Computed values

clean TiN(100), reaction [C6H6N]* + Ru(PhEt)(Et-chd) → [C6H6N]Ru(PhEt)* + Et-chd (Ru(PhEt)(Et-chd) = (1-ethyl-1,4-cyclohexadiene)(ethylbenzene)ruthenium) at a full inhibitor layer of aniline (bound by aniline → C6H6N* + ½ H2; 4.5 per nm²), less one molecule per cell,, 1.78 nm² of surface per supercell by rev-vdW-DF2//r2SCAN+rVV10 (remark: not checked against measurements; from a constrained structure, not a true saddle; its electronic state is in doubt) -> activation barrier (from the adsorbed state) 2.62 eV
gaseous tetrakis(ethylmethylamido)tin (Sn(NEtMe)4), C atom (bonded to 3 H and C; one of 4 alike), isolated molecular species by HSE06 ΔSCF on r2SCAN+rVV10 geometries -> core-level C 1s binding energy (from the vacuum level, calibrated to one measured line) 290.06 eV, core-level C 1s binding-energy shift (relative to C bonded to 4 H in gaseous CH4) -0.78 eV
gas-phase dissociative electron attachment e⁻ + InCl2(OEt) → InCl2⁻ + OEt by ωB97M-V//ωB97X-D3(BJ) (remark: not checked against measurements; a structure keeps a stray imaginary mode) -> thermochemical threshold energy at 0 K -0.45 eV
Ru in place of one Cu atom 5.4 Å below the Cu(100) surface by BEEF-vdW on rescaled rev-vdW-DF2 geometries (remark: the same calculation in rev-vdW-DF2 missed its lab check on pure metals) -> substitution energy (Ru taken from solid Ru, Cu returned to solid Cu) 0.91 eV